Simulation summary

Within r²SCAN, tetragonal Mn₃Co₄ (I4mm) (remark: doubtful: two programs disagree under PBEsol) is found to have a density of electronic states g(E) within roughly 0.2 eV on either side of the Fermi level of 0.497 states/eV per atom and a ΔE relative to I4/mmm of 53.42 meV per atom.